Simulation summary

rev-vdW-DF2//r2SCAN+rVV10 gives XeF<sub>2</sub> on (2×1) Si<sub>0.5</sub>Ge<sub>0.5</sub>(100) with the dimer dangling bonds saturated by chlorine, one Cl per dimer atom (coverage 0.82 per nm², reacted: split into Xe (unbound), F (on Ge and Si) and F (on Si), 2 Xe-F bonds opened) (remark: not checked against measurements; one random arrangement of the alloy; other products may be lower) a reactive adsorption energy from the gas (negative if exothermic) of -4.77 eV. r2SCAN+rVV10 predicts that HexSH adsorbed on bare Mo(110) (coverage 0.89 per nm², reacted: split into C6H13S (on Mo) and H (on Mo), 1 S-H bond opened) (remark: this method missed its lab check; other products may be lower) has a reactive adsorption energy from the gas (negative if exothermic) of -4.07 eV. ωB97M-V//r2SCAN+rVV10 predicts that SiH4 adsorbed on bare GaN(10-10) (coverage 1.01 per nm², reacted: split into SiH3 (on N) and H (on Ga), 1 Si-H bond opened) (remark: not checked against measurements; other products may be lower) has a reactive adsorption energy from the gas (negative if exothermic) of -2.59 eV. HSE06-D3//r2SCAN+rVV10 gives SOCl2 adsorbed on bare monoclinic ZrO2(-111) (coverage 0.75 per nm², reacted: split into SOCl (on O and Zr) and Cl (on Zr), 1 S-Cl bond opened) (remark: not checked against measurements; other products may be lower) a reactive adsorption energy from the gas (negative if exothermic) of -3.29 eV. HSE06-D3//r2SCAN+rVV10 predicts that adsorbed BCl<sub>3</sub> on clean AlN(10-10) (coverage 1.08 per nm², reacted: split into BCl2 (on Al and N) and Cl (on Al), 1 B-Cl bond opened) (remark: not checked against measurements; other products may be lower) has a reactive adsorption energy from the gas (negative if exothermic) of -4.14 eV. RPBE gives SiH3Cl adsorbed on bare Co(0001) (coverage 1.19 per nm², reacted: split into SiH2Cl (on Co) and H (on Co), 1 Si-H bond opened) (remark: the same calculation in r2SCAN+rVV10 missed its lab check) a reactive adsorption energy from the gas (negative if exothermic) of -1.37 eV. HSE06-D3//r2SCAN+rVV10 gives adsorbed SiH<sub>3</sub>Cl on a bare α-Al<sub>2</sub>O<sub>3</sub> (0001) surface (coverage 0.73 per nm², reacted: split into SiH3 (on O) and Cl (on Al), 1 Si-Cl bond opened) (remark: not checked against measurements; other products may be lower) a reactive adsorption energy from the gas (negative if exothermic) of -2.17 eV. rev-vdW-DF2 gives Rh(111) with adsorbed GaCl<sub>3</sub> and no other surface species or termination layer (coverage 1.01 per nm², reacted: split into GaCl (on Rh) and 2 × Cl (on Rh), 2 Ga-Cl bonds opened) (remark: the same calculation in r2SCAN+rVV10 missed its lab check; counts from the monomer, though the vapour can be largely dimers; other products may be lower) a reactive adsorption energy from the gas (negative if exothermic) of -3.39 eV. RPBE-D3//r2SCAN+rVV10 predicts that AlMe2Cl adsorbed on InP(100)-(2×2), ending in P dimers with one H each (coverage 0.72 per nm², reacted: split into AlCH3Cl (on P) and CH3 (on P), 1 Al-C bond opened) (remark: not checked against measurements; counts from the monomer, though the vapour can be largely dimers; other products may be lower) has a reactive adsorption energy from the gas (negative if exothermic) of -1.93 eV. rev-vdW-DF2//r2SCAN+rVV10 predicts that TiCl<sub>4</sub> on F-terminated wurtzite ZnO(10-10), 11.9 F per nm² (coverage 0.75 per nm², reacted: split into TiCl3 (on F, O and Zn) and Cl (on Zn), 1 Ti-Cl bond opened) (remark: not checked against measurements; the surface is metastable, as it has a lower form; other products may be lower) has a reactive adsorption energy from the gas (negative if exothermic) of -1.39 eV. ωB97M-V//r2SCAN+rVV10 predicts that MoOCl<sub>4</sub> adsorbed on silicon (100)-(2×1) terminated with one H per dimer atom (coverage 0.85 per nm², reacted: split into MoCl4 (on H) and O (on Si), 1 Mo-O bond opened) (remark: not checked against measurements; other products may be lower) has a reactive adsorption energy from the gas (negative if exothermic) of -3.07 eV. r2SCAN+rVV10 gives BCl<sub>3</sub> on α-cristobalite SiO<sub>2</sub>(101) with 2.4 trimethylsiloxy and 2.4 OH groups per nm² (coverage 0.61 per nm², reacted: split into BCH3Cl2 (with CH3 from the surface, unbound) and Cl (on Si), 1 B-Cl bond opened) (remark: not checked against measurements; one of several forms of this termination; other products may be lower) a reactive adsorption energy from the gas (negative if exothermic) of -0.99 eV.